Formula & Space group & Case & Theory & Tensile surface stress averaged over directions [N/m] \\
\hline
LaYSe$_{3}$ & Pnma, #62 & (001) facet, top layer Y, then Se & r2SCAN+rVV10 & 0.2 \\
LaPdP & P6$_{3}$/mmc, #194 & (0001) facet, top layer half a layer of La, then PdP & DFT-r2SCAN & 0.6 \\